formula & symmetry & theory & mean atomic volume [Å^3/atom] \\
\hline
YRuRhSi$_2$ & I$\bar{4}$m2, no. 119 & r2SCAN & 16 \\
Cs$_2$LiAsI$_6$ & Fm$\bar{3}$m, no. 225 & r2SCAN+rVV10 & 39 \\
Cs$_2$TaSeBr$_5$ & I4mm, no. 107 & r2SCAN+rVV10 & 34 \\
Bi5Se8 & F-43m & r2SCAN+rVV10 & 33 \\
SrCaAgSi$_3$ & Fmmm, no. 69 & r2SCAN & 23 \\
Rb$_4$LaNp$_3$O$_{12}$ & Im$\bar{3}$m, no. 229 & r2SCAN & 17 \\
Sr$_3$Pd$_3$Si & C2/m, no. 12 & r2SCAN & 26 \\
BaYGaS4 & P21/m & r2SCAN+rVV10 & 24 \\
Co6AlGe & P4/mmm & r2SCAN & 11 \\
LaZrZn2 & P4/mmm & r2SCAN & 22 \\
Y$_6$BS$_5$ & C2/m, no. 12 & r2SCAN & 21 \\
La2Pt4Ge3P & Pm & r2SCAN & 19 \\